Computed values

PBEsol+SOC run on Ba2Br2Fe2OSe2 in I4/mmm finished: density of states N(E) averaged over approximately E_F ± 0.2 eV = 0.525 states/eV per atom, highest spin magnetic moment among all atomic sites = 3.422 μB, maximum magnitude of the site-projected orbital moment = 0.073 μB
DFT (r2SCAN) run on BaSrLaTaO6 in Cm finished: enthalpy of formation = -3.41 eV per atom
BEEF-vdW run on AlCr3 in Pm-3n finished: volume per atom = 12.1 Å³ per atom
hybrid DFT (HSE06) run on Cl6CrRbV in P-31c finished: highest spin magnetic moment among all atomic sites = 3.003 μB
DFT (LDA) run on AgSe in I4/m, uniaxial [001] strain of -1.2% finished: density of states N(E) averaged over approximately E_F ± 0.2 eV = 0.336 states/eV per atom
HSE06+D3 run on CH4P2Te in P21212, at a pressure of 0.5 GPa finished: calculated minimum direct band gap = 1.515 eV
DFT (r2SCAN) run on Ba2CoLaO6 in Fm-3m, +2% (001) biaxial strain finished: net spin moment = 0.20 μ_B/atom
HSE06+D3(BJ) run on NbS4Se2Sn2 in C2/m, +0.75% (001) biaxial strain finished: density of states N(E) averaged over approximately E_F ± 0.2 eV = 0.163 states/eV per atom, strain energy E_s = 0.867 meV/atom, average in-plane stress (σ_xx + σ_yy)/2 (tensile > 0) = 0.775 GPa
HSE06+BSE run on ordered Sr0.5Ca0.5ZnCl4 in I-4 finished: binding energy of the first direct exciton = 0.665 eV, lowest optically allowed excitonic transition energy = 5.298 eV, E_onset (α = 10 μm⁻¹) = 5.138 eV, optical reflectivity at a wavelength of 589 nm = 9.704 %, index of refraction at 589 nm = 1.905
SevenNet-0 (machine-learned potential) run on Co8MoV in P4/m (remark: without LO-TO splitting) finished: highest optical phonon frequency at Γ = 262 cm^-1
DFT (PBEsol) run on F6MnTl in R-3 finished: net spin moment = 0.39 μ_B/atom
DFT (r2SCAN) run on Ba2FePbS6 in P4/mmm finished: density of states N(E) averaged over approximately E_F ± 0.2 eV = 0.518 states/eV per atom, DOS spin polarization near E_F = -20.07 %, highest spin magnetic moment among all atomic sites = 3.198 μB
DFT (PBEsol) run on BiO6Y3 in R-3 finished: electron band mass = 2.71 m₀
DFT (PBEsol) run on ordered Zr0.5Ti0.5O2 in P-421m, uniaxial [001] strain of +2% (remark: doubtful) finished: electron band mass = 1.24 m₀
AM05 run on AlBi3O in Pm-3m finished: calculated energy band gap = 0.00 eV
DFT (LDA) run on La2Au6Al in P-3m1, +0.8% uniaxial strain along [0001] finished: density of states N(E) averaged over approximately E_F ± 0.2 eV = 0.445 states/eV per atom
r2SCAN+D3(BJ)-ATM run on K3Te4V in I-43m finished: hole effective mass (harmonic mean over directions) = 0.617 m₀
PET-OMat-S (machine-learned potential) run on Cl6HgMnNa2 in R3 finished: lowest Γ-point phonon frequency excluding acoustic modes (imaginary reported as negative) = 50.26 cm^-1
r2SCAN-L run on GeOSr3 in Pnma, +0.75% (001) biaxial strain finished: calculated energy band gap = 0.61 eV
SCAN run on Al5As3N2 in R3m finished: density of states N(E) averaged over approximately E_F ± 0.2 eV = 0.044 states/eV per atom
DFT (r2SCAN) run on MnPd3Cu4 in Immm finished: volume per atom = 13.3 Å³ per atom
hybrid DFT (HSE06) run on Nb8Ti in I4/mmm, -2.4% biaxial strain in the (100) plane finished: calculated energy band gap = 0.00 eV
BLYP run on La2Pd2Sn in P4/mbm, fixed U2Pd2Sn cell finished: density of states N(E) averaged over approximately E_F ± 0.2 eV = 0.612 states/eV per atom
GAM run on BiGaS2 in R-3m finished: enthalpy of formation = -0.26 eV per atom
TM run on F6FeHf in R-3 finished: net spin moment = 0.50 μ_B/atom
DFT (r2SCAN) run on FeGaSnZr6 in P-6 finished: density of states N(E) averaged over approximately E_F ± 0.2 eV = 1.063 states/eV per atom
TM run on AlCoGaSc in Cmc21 finished: calculated energy band gap = 0.00 eV
DFT (PBEsol) run on CsKUBr6 in F-43m finished: highest spin magnetic moment among all atomic sites = 1.925 μB
DFT (PBEsol) run on AlC2SiW2 in P63/mmc finished: volume per atom = 11.3 Å³ per atom
PBEsol+DMFT run on Fe2Ru9Zn in P4/mmm finished: calculated energy band gap = 0.00 eV
PET-OMAD-S (machine-learned potential) run on Zr2VSi2 in P4/mbm finished: c44 = 114.9 GPa, Poisson's ratio (Voigt–Reuss–Hill average) = 0.265, longitudinal wave velocity of the polycrystalline aggregate = 6.564 km s⁻¹, transverse wave speed c_T in a polycrystalline solid = 3.710 km s⁻¹, elastic Debye temperature θ_D = 482.1 K
PET-OMat-S (machine-learned potential) run on Ir3Te2 in R32 finished: arithmetic mean of the Voigt and Reuss shear moduli = 39.05 GPa, VRH Young's modulus = 107.4 GPa, c11 = 231.4 GPa, c12 = 147.8 GPa, c13 = 83.11 GPa, c33 = 215.3 GPa